{"formula": "a-ZnO–Ga2O3–WO3–In2O3 (47.1 mol% ZnO, 21.6 mol% Ga2O3, 22.2 mol% WO3, 9.2 mol% In2O3)", "xc": "r²SCAN+rVV10", "remark": "a learned potential made the glass", "harmonic heat capacity (100 K) [J/(g K)]": 0.193, "harmonic heat capacity (150 K) [J/(g K)]": 0.272, "harmonic heat capacity (200 K) [J/(g K)]": 0.331, "harmonic heat capacity (250 K) [J/(g K)]": 0.376, "harmonic heat capacity (300 K) [J/(g K)]": 0.410, "harmonic heat capacity (400 K) [J/(g K)]": 0.454}
{"formula": "a-C37N31Si32 (mass density 2.604 g cm⁻³)", "xc": "r²SCAN+rVV10", "remark": "a learned potential made the glass", "harmonic heat capacity (100 K) [J/(g K)]": 0.166, "harmonic heat capacity (150 K) [J/(g K)]": 0.327, "harmonic heat capacity (200 K) [J/(g K)]": 0.482, "harmonic heat capacity (250 K) [J/(g K)]": 0.620, "harmonic heat capacity (300 K) [J/(g K)]": 0.738, "harmonic heat capacity (400 K) [J/(g K)]": 0.918}
{"formula": "a-C6N5Si89 (mass density 2.272 g cm⁻³)", "xc": "r²SCAN+rVV10", "remark": "a learned potential made the glass", "harmonic heat capacity (100 K) [J/(g K)]": 0.284, "harmonic heat capacity (150 K) [J/(g K)]": 0.458, "harmonic heat capacity (200 K) [J/(g K)]": 0.586, "harmonic heat capacity (250 K) [J/(g K)]": 0.675, "harmonic heat capacity (300 K) [J/(g K)]": 0.737, "harmonic heat capacity (400 K) [J/(g K)]": 0.813}
{"formula": "a-TiO2–PbO (92 mol% TiO2, 8 mol% PbO)", "xc": "r²SCAN+rVV10", "remark": "a learned potential made the glass", "harmonic heat capacity (100 K) [J/(g K)]": 0.218, "harmonic heat capacity (150 K) [J/(g K)]": 0.348, "harmonic heat capacity (200 K) [J/(g K)]": 0.453, "harmonic heat capacity (250 K) [J/(g K)]": 0.532, "harmonic heat capacity (300 K) [J/(g K)]": 0.591, "harmonic heat capacity (400 K) [J/(g K)]": 0.666}
{"formula": "a-HfO2–Ta2O5–SiO2 (63.6 mol% HfO2, 15.6 mol% Ta2O5, 20.8 mol% SiO2)", "xc": "r²SCAN+rVV10", "remark": "a learned potential made the glass", "harmonic heat capacity (500 K) [J/(g K)]": 0.364, "harmonic heat capacity (600 K) [J/(g K)]": 0.379}
{"formula": "a-SiO2–ZrO2–ZnO–TeO2 (22 mol% SiO2, 18 mol% ZrO2, 6 mol% ZnO, 54 mol% TeO2)", "xc": "r²SCAN+rVV10", "remark": "a learned potential made the glass", "harmonic heat capacity (100 K) [J/(g K)]": 0.195, "harmonic heat capacity (150 K) [J/(g K)]": 0.277, "harmonic heat capacity (200 K) [J/(g K)]": 0.341, "harmonic heat capacity (250 K) [J/(g K)]": 0.389, "harmonic heat capacity (300 K) [J/(g K)]": 0.426, "harmonic heat capacity (400 K) [J/(g K)]": 0.477}
{"formula": "a-As20Sb11Te69 (at.%)", "xc": "r²SCAN+rVV10", "remark": "a learned potential made the glass", "harmonic heat capacity (500 K) [J/(g K)]": 0.212, "harmonic heat capacity (600 K) [J/(g K)]": 0.213}
{"formula": "a-Al2O3-Y2O3 (molar ratio 63:37)", "xc": "r²SCAN+rVV10", "remark": "a learned potential made the glass", "harmonic heat capacity (500 K) [J/(g K)]": 0.727, "harmonic heat capacity (600 K) [J/(g K)]": 0.758}
{"formula": "a-Al2O3–SnO2–In2O3 (28.1 mol% Al2O3, 51.9 mol% SnO2, 20 mol% In2O3)", "xc": "r²SCAN+rVV10", "remark": "a learned potential made the glass", "harmonic heat capacity (100 K) [J/(g K)]": 0.168, "harmonic heat capacity (150 K) [J/(g K)]": 0.260, "harmonic heat capacity (200 K) [J/(g K)]": 0.336, "harmonic heat capacity (250 K) [J/(g K)]": 0.395, "harmonic heat capacity (300 K) [J/(g K)]": 0.440, "harmonic heat capacity (400 K) [J/(g K)]": 0.498}
{"formula": "a-As24Te76 (at.%)", "xc": "r²SCAN+rVV10", "remark": "a learned potential made the glass", "harmonic heat capacity (500 K) [J/(g K)]": 0.215, "harmonic heat capacity (600 K) [J/(g K)]": 0.215}
{"formula": "amorphous Ge26Si23Te51", "xc": "r²SCAN+rVV10", "remark": "a learned potential made the glass", "harmonic heat capacity (100 K) [J/(g K)]": 0.187, "harmonic heat capacity (150 K) [J/(g K)]": 0.221, "harmonic heat capacity (200 K) [J/(g K)]": 0.240, "harmonic heat capacity (250 K) [J/(g K)]": 0.251, "harmonic heat capacity (300 K) [J/(g K)]": 0.258, "harmonic heat capacity (400 K) [J/(g K)]": 0.265}
{"formula": "a-B2O3–SiO2–GeO2 (28.2 mol% B2O3, 50 mol% SiO2, 21.8 mol% GeO2)", "xc": "r²SCAN+rVV10", "remark": "a learned potential made the glass; the cells have voids", "harmonic heat capacity (100 K) [J/(g K)]": 0.279, "harmonic heat capacity (150 K) [J/(g K)]": 0.410, "harmonic heat capacity (200 K) [J/(g K)]": 0.523, "harmonic heat capacity (250 K) [J/(g K)]": 0.621, "harmonic heat capacity (300 K) [J/(g K)]": 0.704, "harmonic heat capacity (400 K) [J/(g K)]": 0.837}
{"formula": "a-In2O3-ZnO-SnO2 (molar ratio 43.9:43.2:12.9)", "xc": "r²SCAN+rVV10", "remark": "a learned potential made the glass", "harmonic heat capacity (500 K) [J/(g K)]": 0.445, "harmonic heat capacity (600 K) [J/(g K)]": 0.457}
{"formula": "Zr67Ni26Al7 metallic glass (at.%)", "xc": "DFT (r2SCAN)", "remark": "a learned potential made the glass", "harmonic heat capacity (100 K) [J/(g K)]": 0.221, "harmonic heat capacity (150 K) [J/(g K)]": 0.266, "harmonic heat capacity (200 K) [J/(g K)]": 0.287, "harmonic heat capacity (250 K) [J/(g K)]": 0.298, "harmonic heat capacity (300 K) [J/(g K)]": 0.304, "harmonic heat capacity (400 K) [J/(g K)]": 0.310}
{"formula": "a-ZrO2–Ta2O5–Nb2O5–GeO2 (48.3 mol% ZrO2, 19.3 mol% Ta2O5, 18.6 mol% Nb2O5, 13.8 mol% GeO2)", "xc": "r²SCAN+rVV10", "remark": "a learned potential made the glass", "harmonic heat capacity (500 K) [J/(g K)]": 0.476, "harmonic heat capacity (600 K) [J/(g K)]": 0.493}
{"formula": "a-Ge8Sb8Te84 (at.%)", "xc": "r²SCAN+rVV10", "remark": "a learned potential made the glass", "harmonic heat capacity (500 K) [J/(g K)]": 0.201, "harmonic heat capacity (600 K) [J/(g K)]": 0.202}